DFT results

L12 Fe₃Ge, substitutional bismuth impurity at the iron site (Bi_Fe), with 8.33% bismuth
functional: MS-B86bl
density of electronic states g(E) within roughly 0.4 eV on either side of the Fermi level: 0.628 states/eV per atom
DOS spin polarization near EF: -23.60 %
total spin moment per cell: 27.85 Bohr magnetons
largest atomic spin magnetic moment: 2.651 Bohr magnetons

SrPtAs [I4₁md], substitutional yttrium impurity at the strontium site (Y_Sr), 1 out of 10
functional: HSE06
density of electronic states g(E) within roughly 0.4 eV on either side of the Fermi level: 0.303 states/eV per atom

Hf3Zr9O4 [R32]
functional: N12
density of electronic states g(E) within roughly 0.4 eV on either side of the Fermi level: 0.633 states/eV per atom

hexagonal close-packed aluminum, germanium on a lattice site (Ge_Al), with 2.08% germanium
functional: MS-B86bl
density of electronic states g(E) within roughly 0.4 eV on either side of the Fermi level: 0.428 states/eV per atom

Sr₂MgRh₄Ge₃ [C222], substitutional gallium impurity at the germanium site (Ga_Ge) (4-fold site), 1 out of 9
functional: r2SCAN
density of electronic states g(E) within roughly 0.4 eV on either side of the Fermi level: 0.388 states/eV per atom

Ba₈AuAg₃ [R3̄m], neutral barium-site vacancy (V_Ba) (next to 2 Ag and 1 Au), supercell of 24 atoms
functional: PBEsol
density of electronic states g(E) within roughly 0.4 eV on either side of the Fermi level: 1.000 states/eV per atom

In₆Ga [C2/m], neutral hydrogen in an interstitial position (Hᵢ), supercell of 28 atoms
functional: HSE06
density of electronic states g(E) within roughly 0.4 eV on either side of the Fermi level: 0.380 states/eV per atom

Ca2Cu4Zn3Al [P-4m2], neutral Cu-on-Zn antisite (5-fold site), 30-atom cell
functional: r2SCAN+rVV10
density of electronic states g(E) within roughly 0.4 eV on either side of the Fermi level: 0.417 states/eV per atom

MgHfNiZn [F-43m], Cd substituting for Mg, 1 in 8
functional: BEEF-vdW
density of electronic states g(E) within roughly 0.4 eV on either side of the Fermi level: 0.549 states/eV per atom

Ti₃Ir₂CoInGaAl [Pm]
functional: r2SCAN
density of electronic states g(E) within roughly 0.4 eV on either side of the Fermi level: 0.461 states/eV per atom
DOS spin polarization near EF: 7.93 %
largest atomic spin magnetic moment: 0.652 Bohr magnetons

Nb₃Si₂ [P4/mbm]
functional: vdW-DF-cx
density of electronic states g(E) within roughly 0.4 eV on either side of the Fermi level: 0.602 states/eV per atom

Ti₄IrRh [P4/mmm], neutral titanium-site vacancy (V_Ti) (next to 1 Ir, 4 Rh and 9 Ti), supercell of 24 atoms
functional: v2-sregTM
density of electronic states g(E) within roughly 0.4 eV on either side of the Fermi level: 0.826 states/eV per atom

Ba₂Ag₄SnGe₃ [P4̄m2], neutral silver-site vacancy (V_Ag) (site 2 of 3), supercell of 40 atoms
functional: rVV10
density of electronic states g(E) within roughly 0.4 eV on either side of the Fermi level: 0.530 states/eV per atom

YMnFeGe2 [F222]
functional: LDA
density of electronic states g(E) within roughly 0.4 eV on either side of the Fermi level: 0.736 states/eV per atom
DOS spin polarization near EF: -27.92 %
largest atomic spin magnetic moment: 2.136 Bohr magnetons

HfZr4C2N3 [I4mm], Ta substituting for Zr (site 3 of 4), 1 in 20
functional: HSE06
density of electronic states g(E) within roughly 0.4 eV on either side of the Fermi level: 0.223 states/eV per atom

Heusler MnCo₂Si [Fm3̄m], substitutional antimony impurity at the silicon site (Sb_Si), 1 out of 8
functional: r2SCAN
density of electronic states g(E) within roughly 0.4 eV on either side of the Fermi level: 0.290 states/eV per atom
DOS spin polarization near EF: 84.78 %
total spin moment per cell: 41 Bohr magnetons
largest atomic spin magnetic moment: 3.264 Bohr magnetons

Fe₂B₃ [P6₃/mmc]
functional: TM
density of electronic states g(E) within roughly 0.4 eV on either side of the Fermi level: 0.369 states/eV per atom

TiCr₂Mn [F4̄3m], neutral titanium-site vacancy (V_Ti), supercell of 32 atoms
functional: vdW-DF2
density of electronic states g(E) within roughly 0.4 eV on either side of the Fermi level: 0.934 states/eV per atom
total spin moment per cell: 0.005 Bohr magnetons
largest atomic spin magnetic moment: 0.001 Bohr magnetons

CoAg [P-6m2]
functional: SOGGA
density of electronic states g(E) within roughly 0.4 eV on either side of the Fermi level: 0.798 states/eV per atom
DOS spin polarization near EF: -56.93 %
largest atomic spin magnetic moment: 1.728 Bohr magnetons

Sc₄AgZn₂Al [R3̄m], neutral zinc-site vacancy (V_Zn), supercell of 32 atoms
functional: PBEsol
density of electronic states g(E) within roughly 0.4 eV on either side of the Fermi level: 0.864 states/eV per atom

Mn5Fe2 [C2/c]
functional: r2SCAN
density of electronic states g(E) within roughly 0.4 eV on either side of the Fermi level: 1.176 states/eV per atom

Sc₅As₄Se [Immm], neutral scandium-site vacancy (V_Sc) (site 1 of 3), supercell of 30 atoms
functional: vdW-DF3-opt1
density of electronic states g(E) within roughly 0.4 eV on either side of the Fermi level: 0.180 states/eV per atom

TaVSi2As2 [P4mm], Zr substituting for V, 1 in 4
functional: PBEsol
density of electronic states g(E) within roughly 0.4 eV on either side of the Fermi level: 0.289 states/eV per atom

Ti₅VC₂N₄ [Cm]
functional: LDA
density of electronic states g(E) within roughly 0.4 eV on either side of the Fermi level: 0.390 states/eV per atom